Formula  Symmetry  Method  Result
Cl8 F1 Pu2  P-1, No. 2  r2SCAN+rVV10  nearest neighbours (Pu–F) 2.27 Å; nearest neighbours (Pu–Cl) 2.48 Å; nearest neighbours (Cl–Cl) 2.62 Å
LaMg9Pt2  I41/amd  r²SCAN  nearest neighbours (Mg–Pt) 2.77 Å; nearest neighbours (Mg–Mg) 2.85 Å; nearest neighbours (La–Mg) 3.62 Å
Cu2 Fr2 Hf1 Se4  C222, No. 21  r2SCAN+rVV10  nearest neighbours (Cu–Se) 2.50 Å; nearest neighbours (Hf–Se) 2.51 Å; nearest neighbours (Fr–Se) 3.72 Å
Br1 Cl1 Ra1  Pnma, No. 62  r2SCAN+rVV10  nearest neighbours (Ra–Cl) 3.17 Å; nearest neighbours (Ra–Br) 3.45 Å